First-principles data

Si₃N₄ on (001) silicon, N atom (bonded to 3 Si at 1.75 to 1.79 Å; 2.9 Å from the defect's centre; 2.9 Å into the amorphous Si3N4 from the interface) at interstitial H (charge +1; 1.5 Å into the amorphous Si3N4 from the interface) in a stack by PBEsol ΔSCF on HSE06 geometries (remark: atoms' shifts narrowly missed their lab check; one small model of the interface) => defect-induced shift in the N 1s binding energy of the same atom 0.75 eV, initial-state component of the N 1s CLS vs. the same atom in the defect-free cell 0.77 eV, N 1s chemical shift due to final-state effects, relative to the same atom in the defect-free system -0.02 eV
(111) surface of TiN with a full oxygen overlayer where the next nitrogen layer would lie and hydrogen on every third oxygen atom, O atom (bonded to O, and to Ti of the surface; accepting an H bond from O; one of 2 alike) of intact adsorbed O3, coverage 1.08 per nm² by r2SCAN on r2SCAN+rVV10 geometries (remark: an idealized termination; at best metastable, as a reacted form is lower; a bond of the surface opens) => ground-state q_Bader(O) -0.51 e, net Bader charge of the core-ionized oxygen atom, core-hole charge included -0.42 e, increase in the adsorbate's Bader electron population with the core hole (an overestimate of the charge transfer) 0.88